{"compound": "bond scission of adsorbed CH3C(CH)C(CH2)CH3 that gives CH3C(CH)C(CH)CH3* and H* on ruthenium (10-11)", "method": "r2SCAN+rVV10//rev-vdW-DF2", "remark": "the same calculation in rev-vdW-DF2 missed its lab check", "activation barrier from the adsorbed reactant [eV]": 0.31}